[LDA] SnGe2SeTe2 (space group P3m1), (11-20) surface plane, 8.3 Å thick: E_vac − E_VBM = 4.85 eV
[LDA] Pb3Sn2SSe4 (space group R3m), (11-20) surface plane, 8.5 Å thick (remark: doubtful: it includes the strain energy of another functional's geometry): surface energy per unit area = 0.40 J m-2
[r²SCAN+D3(BJ)] Sb3GaSe4Te2 (space group Cm), sheet, 2 layers (remark: doubtful): E_vac − E_VBM = 4.81 eV
[PBEsol] Ba2SrSi6 (space group P-1), substitutional K impurity at the Ba site, 1/8 substitution: ΔE_sub = 1.52 eV
[PBEsol] Cs4LiFeBr8 (space group P4/mmm), neutral missing Cs atom, 28-atom host supercell: avg. 1NN radial relaxation around the defect (+ outward, − inward) = 0.104 Å, greatest distance moved by any host atom = 0.231 Å
[PBEsol] In2Ga3As5 (space group I-4m2), (100) surface, 4.1 Å film: electron affinity χ = 3.92 eV
[HSE06@PBE] AlIn5WO12 (space group P1): computed electronic band gap = 3.57 eV
[r²SCAN+rVV10] WMo3S4Te4 (space group P3m1), substitutional Cl impurity at the S site (site 3 of 4), 1/16 substitution: unit cell dimension a = 3.350 Å, c lattice constant = 26.74 Å, average distance from the dopant site to its 3 nearest neighbors = 2.543 Å, relative change in mean atomic volume = 0.487 %
[SCC-DFTB+LJ (tight binding)] graphite (carbon) (space group P63/mmc), neutral H interstitial, 36-atom host supercell (remark: doubtful: the moment doesn't fit the electron count, so bands are partly filled on this k-mesh): total magnetization of the cell = 0.512 μ_B, largest single-site spin moment (m_max) = 0.077 μ_B
[LDA] ZB indium monophosphide, neutral missing P atom, 32-atom host supercell (remark: doubtful): total magnetization of the cell = 0.002 μ_B, largest single-site spin moment (m_max) = 0.000 μ_B
[LDA] ordered Sn0.5Si0.5O2 (space group Cmmm): computed electronic band gap = 2.11 eV
[PBE] layered perovskite Rb2MgF4, substitutional Na impurity at the Mg site, 1/5 substitution: total magnetization of the cell = 1 μ_B, largest single-site spin moment (m_max) = 0.125 μ_B